First-principles data

Formula, Space group, Case, Method, Theoretical E_gap [eV]
LiLuO2, I41/amd, -0.75% biaxial strain in the (110) plane, r2SCAN+D3(BJ), 4.53